Q: What does revTPSS give for HfAu5 (space group P-62m)?
A: The N(E) within ~0.2 eV of EF is 0.500 states/eV per atom.

Q: What does HSE06 give for Mg2Pt3Si (space group R-3m)?
A: The N(E) within ~0.2 eV of EF is 0.148 states/eV per atom.

Task: estimate the LDA result for La2NiSi (space group R3m).
Answer: N(E) within ~0.2 eV of EF 0.838 states/eV per atom and avg. Fermi velocity vF 2.979 10⁵ m/s

Task: estimate the optB86b-vdW result for epsilon-Cu3Sn (space group Pmmn).
Answer: N(E) within ~0.2 eV of EF 0.264 states/eV per atom